When the Vac<sub>N</sub>–Si<sub>N</sub> center in beta-Si<sub>3</sub>N<sub>4</sub> [P6<sub>3</sub>/m] (-1 charge state, spin-1/2, at N sites with 3 and 3 Si neighbors at average distances of 1.74 and 1.74 Å respectively, near-C1 symmetry) is calculated with r2SCAN on HSE06 geometries (remark: this charge is never the stable one), the spin population summed over all N atoms is 0.25 electrons and the spin population summed over all Si atoms is 0.75 electrons. When the Vac<sub>Si</sub>–O<sub>N</sub> center in sinoite (Si<sub>2</sub>N<sub>2</sub>O) (charge state 0, total spin 1/2, approximate point group C1) is calculated with DD-PBE0 on HSE06 geometries, the spin population summed over all N atoms is 0.91 electrons, the spin population summed over all O atoms is 0.05 electrons and the spin population summed over all Si atoms is 0.04 electrons.